Computed values

compound, space group, functional, result
Br6InRbSn, "P312, No. 149", r2SCAN+rVV10, quadrupole coupling size (In) 10.2 MHz; highest NQR line (In) 1.70 MHz; field gradient Vzz (Sn) 1.41 ×10²¹ V/m²; field gradient's asymmetry (Sn) 0.00; field gradient Vzz (Br) 21.2 ×10²¹ V/m²; field gradient's asymmetry (Br) 0.87
Ca6O17P4Ra, "R-3m, No. 166", r2SCAN, mean electron effective mass 0.60 m_e
H6IrKMg, "P312, No. 149", HSE06, computed band gap 4.51 eV
EuLa2S4, "I-42d, No. 122", r2SCAN, computed least direct gap 0.39 eV
Br6LiNaZn2, "C2/c, No. 15", r2SCAN+rVV10, computed least direct gap 3.74 eV
Pd9SbZr2, "P4/mmm, No. 123", r2SCAN, resistivity times mean free path along worst axis 68.3 ×10⁻¹⁶ Ω m²
B2IrMo2, "Immm, No. 71", r2SCAN, absorption of a small sphere in water (400 to 700 nm) 11 μm²/μm³; absorption of a small sphere in water (700 to 1350 nm) 3.3 μm²/μm³
Ba6PdSe5, "C2/m, No. 12", r2SCAN+rVV10, mean electron effective mass 1.60 m_e
C10H9BrO5, "P-1, No. 2", r2SCAN+rVV10 shifted to the HSE06 gap, refractive index at 589 nm (at 25° from a) 1.56; refractive index at 589 nm (at 11° from b) 1.91; refractive index at 589 nm (at 16° from c) 2.02
SrTe4Y2, "Cmcm, No. 63", r2SCAN+rVV10, shear modulus 21.7 GPa; Young's modulus 56.2 GPa; Poisson ratio 0.29; density 5.39 g/cm³; hydrostatic bulk modulus 45.1 GPa; universal anisotropy index 0.47
IrNi2Te4, "C2/m, No. 12", r2SCAN, unscreened plasma energy of free electrons 3.62 eV; least unscreened plasma energy over polarisations 3.00 eV; lowest plasmon 19.15 eV; plasmonic quality −ε1/ε2 at 633 nm 0.24; sunlight absorbed by an opaque piece 40 %; daylight through a 10 nm film 29 %
BaSbF7, P-1, r2SCAN, "electrons per atom (filled shells, F 2p) 5.6; band centre from the valence band top (filled shells, F 2p) -2.92 eV"
BaSr3Zn, Pm-3m, r2SCAN, bulk modulus 15 GPa
Co2Si2Sr, "Cmcm, No. 63", r2SCAN, plasma frequency 0.48 eV; rms Fermi velocity 1.73 ×10⁵ m/s; resistivity times mean free path 412 ×10⁻¹⁶ Ω m²; lowest plasma frequency 0.39 eV; highest plasma frequency 0.58 eV; resistivity times mean free path along best axis 265 ×10⁻¹⁶ Ω m²
Rb2LiCmCl6, Fm-3m, r2SCAN+rVV10, mean Bader charge (Rb) 0.89 e; mean Bader charge (Li) 0.91 e; mean Bader charge (Cm) 2.02 e; mean Bader charge (Cl) -0.79 e
O6Sr2VZr, "P-1, No. 2", HSE06, sizes of the largest moments within atomic spheres (V) 0.77 μB